[HSE12] V (Im-3m), (111) surface, 7.7 Å film: calculated energy band gap = 0.00 eV [experiment: bulk V (Im-3m): band gap 0 eV (a metal, no gap)]
[r2SCAN meta-GGA] triclinic AuCu5Sn4 (P1), neutral V(Sn) (site 2 of 4), supercell size: 30 atoms: average outward displacement of the defect's nearest neighbors = -0.385 Å, maximum displacement of a host atom from its unrelaxed position = 1.317 Å
[HSE06 hybrid DFT] fcc plutonium dihydride, neutral V(H), supercell size: 24 atoms (remark: not the ground state): density of electronic states g(E) within roughly 0.4 eV on either side of the Fermi level = 0.587 states/eV per atom, DOS spin polarization near EF = 81.58 %, total spin magnetic moment of the cell = 47.56 Bohr magnetons, max. atomic spin moment ms = 4.589 Bohr magnetons
[r2SCAN meta-GGA] FePt5 (P-62m), (10-10) surface, 12.4 Å film: mean nearest-neighbour distance = 2.672 Å, extent of the slab's atomic coordinates along the surface normal = 10.87 Å, shortest interatomic contact = 2.605 Å
[r2SCAN meta-GGA] rhombohedral HfTa2Nb2C5 (R-3m): length of lattice vector a = 3.187 Å, length of lattice vector c = 38.94 Å
[MACE-MPA-0 (machine-learned potential)] trigonal CoPt (P-3m1): bulk modulus B = 221 GPa
[HSE06 hybrid DFT] tetragonal RhPt (101) (P4/nmm), 10.2 Å thick film: calculated energy band gap = 0.00 eV
[PET-OMAD-S (machine-learned potential)] monoclinic Ta3MoAs4P4 (Cm), neutral V(As) (site 2 of 4), 36-atom supercell, referenced to the pure elements: defect formation energy = 1.67 eV